| crystal | symmetry | system | method | remark | result |
|---|---|---|---|---|---|
| zinc-blende carborundum | - | gallium-on-carbon substitution, charge +2, 3 unpaired electrons, no free-carrier scattering, 1e20 defects/cm³ | PBEsol (partly with r²SCAN force constants) + T-matrix and Boltzmann transport | the same calculation in r2SCAN missed its lab check on dopants that give free carriers; the defect's scattering is probably a little low; leaves out scattering by the defect's spin or reorientation; from a small supercell, whose images affect the defect strongly | average inverse relaxation time for phonon-defect scattering at 2 THz (force-constant change ΔK only) 0.27 ns⁻¹; average inverse relaxation time for phonon-defect scattering at 3 THz (force-constant change ΔK only) 1.5 ns⁻¹; average inverse relaxation time for phonon-defect scattering at 4 THz (force-constant change ΔK only) 6.0 ns⁻¹; average inverse relaxation time for phonon-defect scattering at 6 THz (force-constant change ΔK only) 210 ns⁻¹; average inverse relaxation time for phonon-defect scattering at 8 THz (force-constant change ΔK only) 150 ns⁻¹; average inverse relaxation time for phonon-defect scattering at 12 THz (force-constant change ΔK only) 110 ns⁻¹ |
| beta-gallium sesquioxide | - | hafnium-on-gallium substitution, octahedral Ga site, charge +1, no free-carrier scattering, 1e20 defects/cm³ | PBEsol (partly with r²SCAN force constants) + T-matrix and Boltzmann transport | the same calculation in r2SCAN missed its lab check on dopants that give free carriers; the defect's scattering is probably a little low | average inverse relaxation time for phonon-defect scattering at 1.5 THz (force-constant change ΔK only) 0.66 ns⁻¹; average inverse relaxation time for phonon-defect scattering at 2 THz (force-constant change ΔK only) 3.7 ns⁻¹; average inverse relaxation time for phonon-defect scattering at 3 THz (force-constant change ΔK only) 44 ns⁻¹; average inverse relaxation time for phonon-defect scattering at 4 THz (force-constant change ΔK only) 52 ns⁻¹; average inverse relaxation time for phonon-defect scattering at 6 THz (force-constant change ΔK only) 33 ns⁻¹ |
| α-aluminum(III) oxide | - | lithium-on-aluminum substitution, charge -2, no free-carrier scattering, 1e20 defects/cm³ | PBEsol (partly with r²SCAN force constants) + T-matrix and Boltzmann transport | the same calculation in r2SCAN missed its lab check on dopants that give free carriers; the defect's scattering is probably a little low | average inverse relaxation time for phonon-defect scattering at 2 THz (force-constant change ΔK only) 0.31 ns⁻¹; average inverse relaxation time for phonon-defect scattering at 3 THz (force-constant change ΔK only) 1.6 ns⁻¹; average inverse relaxation time for phonon-defect scattering at 4 THz (force-constant change ΔK only) 7.9 ns⁻¹; average inverse relaxation time for phonon-defect scattering at 6 THz (force-constant change ΔK only) 110 ns⁻¹; average inverse relaxation time for phonon-defect scattering at 8 THz (force-constant change ΔK only) 110 ns⁻¹; average inverse relaxation time for phonon-defect scattering at 12 THz (force-constant change ΔK only) 150 ns⁻¹ |
| cubic boron monoarsenide | - | ruthenium-on-boron substitution, charge +1, no free-carrier scattering, 1e20 defects/cm³ | r²SCAN + T-matrix and Boltzmann transport | this method missed its lab check on dopants that give free carriers | average inverse relaxation time for phonon-defect scattering at 1.5 THz (force-constant change ΔK only) 0.13 ns⁻¹; average inverse relaxation time for phonon-defect scattering at 2 THz (force-constant change ΔK only) 0.44 ns⁻¹; average inverse relaxation time for phonon-defect scattering at 3 THz (force-constant change ΔK only) 3.4 ns⁻¹; average inverse relaxation time for phonon-defect scattering at 4 THz (force-constant change ΔK only) 86 ns⁻¹; average inverse relaxation time for phonon-defect scattering at 6 THz (force-constant change ΔK only) 55 ns⁻¹; average inverse relaxation time for phonon-defect scattering at 8 THz (force-constant change ΔK only) 26 ns⁻¹ |
| C | Fd-3m | Ti on C's site, neutral, 1e20 defects/cm³ | r²SCAN + T-matrix and Boltzmann transport | this method missed its lab check | average inverse relaxation time for phonon-defect scattering at 4 THz (force-constant change ΔK only) 0.33 ns⁻¹; average inverse relaxation time for phonon-defect scattering at 6 THz (force-constant change ΔK only) 1.8 ns⁻¹; average inverse relaxation time for phonon-defect scattering at 8 THz (force-constant change ΔK only) 6.2 ns⁻¹; average inverse relaxation time for phonon-defect scattering at 12 THz (force-constant change ΔK only) 84 ns⁻¹; average inverse relaxation time for phonon-defect scattering at 16 THz (force-constant change ΔK only) 190 ns⁻¹; average inverse relaxation time for phonon-defect scattering at 24 THz (force-constant change ΔK only) 120 ns⁻¹ |